- Si₀.₅Ge₀.₅(100)-(2×1):Cl surface (one Cl on each dimer atom) with 3.3 O per nm² then adsorbed, reaction H2O(g) → O(surface) + H2(g), surface unit cell of 1.23 nm²: HSE06//r2SCAN+rVV10 (remark: r2SCAN+rVV10 missed its lab check on metals; a rebuilt layer, which a real surface needn't reach; one random arrangement of the alloy) average reaction energy from zero to this coverage -1.00 eV
- gaseous MoCl3(PMe3)2, name: trichlorobis(trimethylphosphine)molybdenum: ωB97M-V//ωB97X-D3(BJ) Mo(4d) character of the hole left by vertical ionisation 69 %, Cl(3p) character of the hole left by vertical ionisation 28 %, rms radius of the orbital vacated by ionization without geometry relaxation 1.7 Å
- gas-phase reaction HfCl3(OMe) → HfHCl3 + HCHO: PBE0-D3(BJ) (remark: not checked against measurements) enthalpy of reaction at 298 K 295.4 kJ mol⁻¹, entropy change of the reaction at 298 K and 1 bar 152 J/(mol K)
- 3-hexyne adsorbed on Si(100)-(2×1), with one Cl on each dimer atom, coverage 0.85 per nm², reacted: C6H10Cl (with Cl from the surface, on Si): ωB97M-V//r2SCAN+rVV10 (remark: not checked against measurements; other products may be lower) reactive adsorption energy from the gas (negative if exothermic) -0.57 eV
- a-SiC:H with 42 at.% H (modeled as Si₄₀C₄₄H₆₀), reaction Si-CH3 + H2 → Si-H + CH4 of one molecule with one Si-CH3 bond, at one 1.88 Å bond picked for a low transition state and for a low product, with the attacked Si bonded to 2 C and 2 Si, and the leaving C to 3 H and 1 Si at angles of 108°, 109° and 114° to the bond: PBE0-D3(BJ) on r2SCAN+rVV10 geometries (remark: not checked against measurements; the glass is a bond-switching model) pre-reactive complex energy relative to the separated reactants (free molecule and empty glass) 0.47 eV
- (0001)-oriented α-Al₂O₃ with a hydroxylated surface (15.3 bridging OH sites/nm²), band of the bend of OH bonded to two Al (the 3rd highest in wavenumber of 3 such; one mode per cell) at the reacting site before the step O-H* + HfCl4 → O-HfCl3* + HCl, 1.4 nm² supercell: rev-vdW-DF2 (remark: not checked against measurements; less sure, as it couples to atoms that were held) infrared band strength per cell for out-of-plane polarisation 2.9 km/mol
- Cu₂O(100) with a bridging OH density of 5.6 nm⁻², as a model of the native oxide on Cu, reaction O-H* + Ru(EtCp)(NC4H4) → O-Ru(EtCp)* + pyrrole (Ru(EtCp)(NC4H4) = (ethylcyclopentadienyl)(pyrrolyl)ruthenium), 1.43 nm² supercell, gas pressure 10 Pa: transition-state theory on r2SCAN+rVV10 (remark: this method missed its lab check on sticking probabilities; a higher saddle may lie on the way) Arrhenius activation energy at 250 °C, relative to the adsorbed state 1.22 eV, log10 A (s⁻¹), reaction from the adsorbed state, 250 °C 12.7, log10(k/s⁻¹) from the adsorbed state at 250 °C 0.9, log kb (base 10, backward reaction, s⁻¹) at 250 °C 10.4, log10 of the reactive uptake coefficient at 250 °C -6.7
- an adlayer of NH on Ru(10-11), 0.93 nm² cell: rev-vdW-DF2 average formation energy per adsorbate with respect to NH₃ and H₂ gases, 1.1 adsorbates/nm² -0.98 eV, average formation energy per adsorbate with respect to NH₃ and H₂ gases, 4.3 adsorbates/nm² -0.89 eV, average formation energy per adsorbate with respect to NH₃ and H₂ gases, 7.6 adsorbates/nm² -0.75 eV, average formation energy per adsorbate with respect to NH₃ and H₂ gases, 9.7 adsorbates/nm² -0.58 eV, average formation energy per adsorbate with respect to NH₃ and H₂ gases, 10.8 adsorbates/nm² -0.47 eV, average formation energy per adsorbate with respect to NH₃ and H₂ gases, 11.9 adsorbates/nm² -0.29 eV
- transition state in the aqueous cleavage of the Ta-O bond of TaO(OH)2-OTaO(OH)2 (a cluster model of Ta2O5) by acid hydrolysis with H3O⁺, 6 further explicit waters, etchant at 1 mol/L, hydrolysis; at this point: Ta-O breaks: ωB97M-V/SMD//B3LYP-D4 IAO atomic charge at the Ta centre 2.06 e, leaving O atom charge (IAO) -0.83 e
- chlorinated monoclinic HfO₂(1̄11) (2.3 terminal + 6.9 bridging Cl nm⁻²), etch step *HfCl2 + *O + HF(g) + H2O(g) → *HfCl2-F + *O-H + H2O(g) (HF splitting its H-F bond over HfCl2 and O, with H2O as the proton's relay), at a site where one Hf atom starts bonded to O at 1.98, O at 2.03, O at 2.06, O at 2.17, O at 2.31, Cl at 2.42, Cl at 2.73 Å, 1.31 nm² cell: transition-state theory on r2SCAN+rVV10 (remark: not checked against measurements; a barrierless path may exist; a higher saddle may lie on the way; includes the strain of a crowded layer; the products lie above the transition state) log10 k (k in s⁻¹) at 25 °C, starting from the adsorbed state -7.2, log10 k (k in s⁻¹) at 250 °C, starting from the adsorbed state 0.3, log10 k (k in s⁻¹) at 600 °C, starting from the adsorbed state 4.2
- clean (100) surface of TiN, RuO4 adsorbed on a full inhibitor layer of pivalic acid (bound by tBuCOOH → C5H9O2* + ½ H2; 3.9 per nm²), 1.78 nm² surface unit cell: transition-state theory on r2SCAN+rVV10 (remark: not checked against measurements; each molecule is taken to wait as the bound ion; its electronic state is in doubt; the adsorbed precursor is ionized, so this holds only at about one per cell; the reference layer relaxed to a lower form; with estimated vibrations) Arrhenius activation energy of molecular desorption at 250 °C 0.98 eV, log10(ν_des / s⁻¹) for desorption of the intact molecule at 250 °C 15.4, log10 k_des (k_des in s⁻¹) for desorption of the intact molecule at 150 °C 3.7, log10 k_des (k_des in s⁻¹) for desorption of the intact molecule at 250 °C 6.0, log10 k_des (k_des in s⁻¹) for desorption of the intact molecule at 350 °C 7.5
- pristine p(2×2)-reconstructed Ge(100) with buckled dimers, Cl atom (bonded to Mo) of intact adsorbed MoO2Cl2, at a coverage of 0.78/nm²: PBEsol ΔSCF on r2SCAN+rVV10 geometries (remark: its lab check passed, but had no case like this; less sure, as electrons probably drifted into a level that the hole pulls down) Cl 2p3/2 XPS peak position on a binding-energy scale zeroed at the adsorbate-free surface's vacuum level and calibrated with one measured line 203.31 eV